tetrairon nitride (Fe4N) (Pm-3m) | DFT (PBE) | density of states within about 0.2 eV of the Fermi level 0.869 states/eV per atom | spin polarisation near the Fermi level -66.53 % | largest spin moment on one atom 2.944 μB; vs experiment: ordered moment 2 μB (for Fe, face-centre site next to N, approximate)
GeP2Te4 (I-4m2), under 4 GPa pressure | DFT (PBE) (remark: doubtful) | density of states within about 0.2 eV of the Fermi level 0.529 states/eV per atom